Simulation summary

| Crystal | System | Theory | Remark | Result |
|---|---|---|---|---|
| bare amorphous InGaZnO4 | Ta atom (in C8H24N4Ta; bonded to 4 N, and to O of the surface) of the adsorbed product of the step Ta(NMe2)5 → Ta(NMe2)4* + NMe2*, coverage 0.86 per nm² | r²SCAN ΔSCF on r²SCAN+rVV10 geometries | not checked against measurements; one small patch, and a learned potential made the glass; the product may have lower forms; less sure for a transition metal in a compound | core-level Ta 4f7/2 binding-energy shift (relative to Ta bonded to 5 N in gaseous Ta(NMe2)5) 1.39 eV; initial-state part of the Ta 4f7/2 shift (relative to Ta bonded to 5 N in gaseous Ta(NMe2)5) 2.15 eV; final-state (screening) part of the Ta 4f7/2 shift (relative to Ta bonded to 5 N in gaseous Ta(NMe2)5) -0.76 eV |
| TaN(100) (cubic, clean, distorted) | surface Ta atom (bonded to 5 N, and to O of the adsorbate; level with the adsorbate-free surface's top heavy atom; one of 2 alike) beside reacted O2 (split into 2 × O (on Ta)), adsorbed at an areal density of 0.65/nm² | PBEsol ΔSCF on r²SCAN+rVV10 geometries | its lab check passed, but had no case like this; the thin slab distorts; the surface is metastable, as it has a lower form; the slab is probably too thin, so it may be 0.4 eV off; other products may be lower | core-level Ta 4f7/2 binding-energy shift (relative to the substrate's own line) 0.35 eV |
| O-covered Ir(111) (0.25 ML, fcc sites, 2×2) | Ta atom (bonded to 5 N) of intact adsorbed Ta(NMe2)5, adsorbed at an areal density of 0.98/nm² | r²SCAN ΔSCF on r²SCAN+rVV10 geometries | not checked against measurements; at best metastable, as a reacted form is lower; less sure for a transition metal in a compound | core-level Ta 4f7/2 binding-energy shift (relative to Ta bonded to 5 N in gaseous Ta(NMe2)5, after adding the adsorbate-free surface's work function) 0.75 eV; initial-state part of the Ta 4f7/2 shift (relative to Ta bonded to 5 N in gaseous Ta(NMe2)5, after adding the adsorbate-free surface's work function) 2.34 eV; final-state (screening) part of the Ta 4f7/2 shift (relative to Ta bonded to 5 N in gaseous Ta(NMe2)5, after adding the adsorbate-free surface's work function) -1.59 eV |
| pristine molybdenum (110) substrate | Ta atom (in C8H24N4Ta; bonded to 4 N, and to Mo of the surface) of the adsorbed product of the step Ta(NMe2)5 → Ta(NMe2)4* + NMe2*, adsorbed at an areal density of 0.89/nm² | PBEsol ΔSCF on r²SCAN+rVV10 geometries | not checked against measurements; the product may have lower forms; less sure for a transition metal in a compound | core-level Ta 4f7/2 binding-energy shift (relative to Ta bonded to 5 N in gaseous Ta(NMe2)5, after adding the adsorbate-free surface's work function) -0.52 eV |
| pristine ruthenium (0001) substrate | Ta atom (bonded to 5 F, and to Ru of the surface) of intact adsorbed TaF5, adsorbed at an areal density of 0.99/nm² | RPBE ΔSCF on r²SCAN+rVV10 geometries | not checked against measurements; less sure for a transition metal in a compound | core-level Ta 4f7/2 binding-energy shift (relative to Ta bonded to 5 F in gaseous TaF5, after adding the adsorbate-free surface's work function) -4.99 eV |
| silanol-terminated SiO2 (α-cristobalite, (101) face) with 4.9 single ≡Si–OH sites per nm² | Ta atom (in Cl3H3HfO4Ta; bonded to 4 O, and to O of the surface) of the adsorbed product of the step Ta-O-H* + HfCl4 → Ta-O-HfCl3* + HCl (earlier: TaCl5 binds at O-H and loses Cl as HCl, then H2O replaces the grafted group's Cl with OH, releasing HCl (four times)), adsorbed at an areal density of 0.61/nm² | r²SCAN ΔSCF on r²SCAN+rVV10 geometries | not checked against measurements; the product may have lower forms; less sure for a transition metal in a compound | core-level Ta 4f7/2 binding-energy shift (relative to Ta bonded to 5 Cl in gaseous TaCl5) -1.17 eV; initial-state part of the Ta 4f7/2 shift (relative to Ta bonded to 5 Cl in gaseous TaCl5) -1.03 eV; final-state (screening) part of the Ta 4f7/2 shift (relative to Ta bonded to 5 Cl in gaseous TaCl5) -0.14 eV |
| hydroxylated monoclinic HfO2 (-111) facet with 2.3 terminal OH and 2.3 μ-OH groups per nm² | Ta atom (in C10H31N5Ta; bonded to 5 N, and to O of the surface) of reacted Ta(NMe2)5 (turned into C10H31N5Ta (with H from the slab, on Hf and O)), adsorbed at an areal density of 0.76/nm² | r²SCAN ΔSCF on r²SCAN+rVV10 geometries | not checked against measurements; other products may be lower; less sure for a transition metal in a compound | core-level Ta 4f7/2 binding-energy shift (relative to Ta bonded to 5 N in gaseous Ta(NMe2)5) 0.17 eV; initial-state part of the Ta 4f7/2 shift (relative to Ta bonded to 5 N in gaseous Ta(NMe2)5) 1.03 eV; final-state (screening) part of the Ta 4f7/2 shift (relative to Ta bonded to 5 N in gaseous Ta(NMe2)5) -0.86 eV |
| Si(100)-(2×1) with the dangling bond of every dimer atom saturated by one H | Ta atom (bonded to 5 F and H) of intact adsorbed TaF5, adsorbed at an areal density of 0.85/nm² | HSE06 ΔSCF on r²SCAN+rVV10 geometries | not checked against measurements; less sure, as electrons probably drifted into a level that the hole pulls down; less sure for a transition metal in a compound | core-level Ta 4f7/2 binding-energy shift (relative to Ta bonded to 5 F in gaseous TaF5) -2.86 eV |
| hydroxylated α-Al2O3(0001), with 15.3 bridging OH per nm² | Ta atom (in Cl4Ta; bonded to 4 Cl, and to 3 O of the surface) of the adsorbed product of the step O-H* + TaCl5 → O-TaCl4* + HCl, coverage 0.73 per nm² | r²SCAN ΔSCF on r²SCAN+rVV10 geometries | not checked against measurements; the product may have lower forms; less sure for a transition metal in a compound | core-level Ta 4f7/2 binding-energy shift (relative to Ta bonded to 5 Cl in gaseous TaCl5) -2.96 eV; initial-state part of the Ta 4f7/2 shift (relative to Ta bonded to 5 Cl in gaseous TaCl5) -1.93 eV; final-state (screening) part of the Ta 4f7/2 shift (relative to Ta bonded to 5 Cl in gaseous TaCl5) -1.03 eV |
| pristine rhodium (111) substrate | Ta atom (in C8H24N4Ta; bonded to 4 N, and to Rh of the surface) of reacted Ta(NMe2)5 (split into C8H24N4Ta (on Rh) and C2H6N (on Rh)), adsorbed at an areal density of 1.01/nm² | r²SCAN ΔSCF on r²SCAN+rVV10 geometries | not checked against measurements; other products may be lower; less sure for a transition metal in a compound | core-level Ta 4f7/2 binding-energy shift (relative to Ta bonded to 5 N in gaseous Ta(NMe2)5, after adding the adsorbate-free surface's work function) -0.15 eV; initial-state part of the Ta 4f7/2 shift (relative to Ta bonded to 5 N in gaseous Ta(NMe2)5, after adding the adsorbate-free surface's work function) 2.24 eV; final-state (screening) part of the Ta 4f7/2 shift (relative to Ta bonded to 5 N in gaseous Ta(NMe2)5, after adding the adsorbate-free surface's work function) -2.39 eV |
| bare TiN(100) | Ta atom (bonded to 5 Cl, and to N of the surface) of intact adsorbed TaCl5, coverage 0.86 per nm² | r²SCAN ΔSCF on r²SCAN+rVV10 geometries | not checked against measurements; less sure for a transition metal in a compound | core-level Ta 4f7/2 binding-energy shift (relative to Ta bonded to 5 Cl in gaseous TaCl5, after adding the adsorbate-free surface's work function) -6.89 eV; initial-state part of the Ta 4f7/2 shift (relative to Ta bonded to 5 Cl in gaseous TaCl5, after adding the adsorbate-free surface's work function) -3.34 eV; final-state (screening) part of the Ta 4f7/2 shift (relative to Ta bonded to 5 Cl in gaseous TaCl5, after adding the adsorbate-free surface's work function) -3.55 eV |